Simulation summary

r²SCAN run on triclinic In3Ga3Se2STe3 (P1) finished: orientationally averaged effective hole mass (harmonic average) = 0.288 m0